Computed values

InGaAsSb (Pmm2), -0.75% biaxial strain in the (001) plane | PET-OMAD-S (machine-learned potential) | volume 28 Å³ per atom
rhombohedral ScSb₃Se₃Te₃ (R3m) | PET-OMat-S+D3(BJ) (machine-learned potential) | lowest zone-centre optic mode frequency (negative when imaginary) 22.41 cm-1
MoB (I41/amd), -2.4% biaxial strain in the (001) plane, other dimensions held | LDA | theoretical electronic band gap 0.0 eV; vs experiment: unstrained MoB (α, I41/amd): band gap = 0 eV (metallic, no gap)
hexagonal SbVAs₂I₂ (P6̄m2) | LAK | magnetic moment per atom 0.2 μB/atom
hexagonal AgBC (P6₃/mmc) | PBEsol | formation energy per atom 0.4 eV per atom
BiVS4 (P-6m2) | PBE+D3(BJ) | volume 20 Å³ per atom
rhombohedral Ag₆GaAlF₁₂ (R3̄m) | PBE (remark: doubtful: it includes the strain energy of another functional's geometry) | formation energy per atom -1.7 eV per atom
tetragonal AgPb₃ (I4/mmm), +1.5% biaxial (100) strain at constant perpendicular cell length | PBEsol | average DOS within approximately ±0.2 eV of the Fermi level 0.424 states/eV per atom | mean carrier speed at the Fermi energy 9.757 10⁵ m/s | strain energy 3.934 meV per atom | mean in-plane stress σ∥ (positive = tensile) 1.536 GPa
orthorhombic Hf₃VCN₃ (Amm2), +1.5% [010]/[001] shear strain | LAK (remark: doubtful) | strain energy 1.356 meV per atom | shearing stress (τ) 2.499 GPa
monoclinic ZrVSe₄ (Pc), -3.6% (001) biaxial strain | PBEsol | magnetic moment per atom 0.2 μB/atom
trigonal ordered Hg₀.₅Zn₀.₅Se (P3m1), +1.5% [112̄0]/[11̄00] shear strain | Stillinger-Weber (force field) (remark: without LO-TO splitting) | highest-frequency Γ mode without LO–TO splitting 317 cm-1
ZrSe2 (I41/amd) | LDA (remark: doubtful: it includes the strain energy of another functional's geometry) | formation energy per atom -1.2 eV per atom
monoclinic InGa₂AlP₄ (Pm) | HSE06@PBE | theoretical electronic band gap 2.2 eV
β-Ge₃N₄ (P6₃/m), uniaxial strain ∥ [11̄00]: -0.75% | PBEsol | volume 12 Å³ per atom
orthorhombic ordered Ga₀.₂₅Al₀.₇₅N (Pmm2) | PBE | cell parameter a 3.318 angstrom | cell length b 4.341 angstrom | length of lattice vector c 5.748 angstrom | density 4.145 g/cm^3 | mean distance to the closest neighbouring atom 1.905 angstrom
monoclinic SnGeSi₆O₁₆ (C2) | PBEsol | orientationally averaged effective hole mass (harmonic average) 3.213 m_0